DFT results

## indium zinc oxide (amorphous, 1 In per 5 Zn), O atom (bonded to 1 In and 2 Zn; 1.84 Å from the defect) at interstitial H (charge +1; as a hydroxyl; nearest metals Zn at 2.4 Å, Zn at 2.6 Å, Zn at 2.6 Å, Zn at 2.8 Å and Zn at 2.9 Å)
HSE06 on r2SCAN geometries results
remark: such values missed their lab check; a learned potential made the glass; includes a lasting rearrangement of the glass; the sign means little, as η is near 1
quadrupole coupling C_Q of ¹⁷O: -3.41 MHz